Simulation summary

EAM (force field) run on tetragonal Ta7Mo [P4/mmm] (remark: without LO-TO splitting) finished: highest-frequency Γ mode without LO–TO splitting = 188 cm^-1
rev-vdW-DF2 run on trigonal BaPbZn2O2S2 [P3m1] (remark: without LO-TO splitting) finished: highest-frequency Γ mode without LO–TO splitting = 563 cm^-1
PBEsol run on hexagonal ScTaZn4 [P63mc] (remark: without LO-TO splitting) finished: highest-frequency Γ mode without LO–TO splitting = 294 cm^-1
PET-OMat-S+D3(BJ) (machine-learned potential) run on Au2GaAsSe4 [I-4] (remark: without LO-TO splitting) finished: highest-frequency Γ mode without LO–TO splitting = 221 cm^-1
SevenNet-0 (machine-learned potential) run on NaLi5S6 [R32] (remark: without LO-TO splitting) finished: highest-frequency Γ mode without LO–TO splitting = 498 cm^-1
PBEsol run on cubic TaCu3 [Fm-3m] (remark: without LO-TO splitting) finished: highest-frequency Γ mode without LO–TO splitting = 223 cm^-1
BEEF-vdW run on SbAsTe3 [C2/m] (remark: without LO-TO splitting) finished: highest-frequency Γ mode without LO–TO splitting = 176 cm^-1
MACE-MPA-0 (machine-learned potential) run on cubic Cs2LaRuO6 [Fm-3m] (remark: without LO-TO splitting) finished: highest-frequency Γ mode without LO–TO splitting = 666 cm^-1
LDA run on Pb3ZnSTe3 [R3m] (remark: without LO-TO splitting) finished: highest-frequency Γ mode without LO–TO splitting = 332 cm^-1
PBEsol run on Nb3CAs [Cmcm] (remark: without LO-TO splitting) finished: highest-frequency Γ mode without LO–TO splitting = 708 cm^-1
PBEsol run on monoclinic Ca2LaYIn4Si4 [C2/m] (remark: without LO-TO splitting) finished: highest-frequency Γ mode without LO–TO splitting = 316 cm^-1
MACE-MPA-0 (machine-learned potential) run on tetragonal MnFe2Pt2Pd5 [P4/mmm] (remark: without LO-TO splitting) finished: highest-frequency Γ mode without LO–TO splitting = 236 cm^-1
SevenNet-l3i5 (machine-learned potential) run on rhombohedral SrAl2SnO6 [R32] (remark: without LO-TO splitting) finished: highest-frequency Γ mode without LO–TO splitting = 780 cm^-1
r2SCAN+D3(BJ) run on orthorhombic C5H5BrClN [Pca21], at 0.5 GPa (remark: without LO-TO splitting) finished: highest-frequency Γ mode without LO–TO splitting = 3236 cm^-1
PET-MAD-S 1.6 (machine-learned potential) run on RhSbS [Pmn21] (remark: without LO-TO splitting) finished: highest-frequency Γ mode without LO–TO splitting = 328 cm^-1
PBEsol run on tetragonal In2Au4SbP [I4/mmm] (remark: without LO-TO splitting) finished: highest-frequency Γ mode without LO–TO splitting = 214 cm^-1
PBEsol run on Ti2Ir2Co2MgGa [P-4m2] (remark: without LO-TO splitting) finished: highest-frequency Γ mode without LO–TO splitting = 379 cm^-1
LDA run on tetragonal Zr2Co3NiSi4 [P-4m2] (remark: without LO-TO splitting) finished: highest-frequency Γ mode without LO–TO splitting = 515 cm^-1
PET-OMat-S (machine-learned potential) run on PbBe3S3Se [Pmm2] (remark: without LO-TO splitting) finished: highest-frequency Γ mode without LO–TO splitting = 587 cm^-1
N12 run on cubic TaRuFeTl [F-43m] (remark: without LO-TO splitting) finished: highest-frequency Γ mode without LO–TO splitting = 222 cm^-1
PBEsol run on Ti4InSnC2 [P-6m2] (remark: without LO-TO splitting) finished: highest-frequency Γ mode without LO–TO splitting = 639 cm^-1
r²SCAN run on IrNiCu3Al5 [P4mm] (remark: without LO-TO splitting) finished: highest-frequency Γ mode without LO–TO splitting = 391 cm^-1
MACE-MPA-0 (machine-learned potential) run on rhombohedral HfTiFe3P2 [R3m] (remark: without LO-TO splitting) finished: highest-frequency Γ mode without LO–TO splitting = 306 cm^-1
MACE-MPA-0 (machine-learned potential) run on tetragonal Co3Zn2 [P4/mmm] (remark: without LO-TO splitting) finished: highest-frequency Γ mode without LO–TO splitting = 251 cm^-1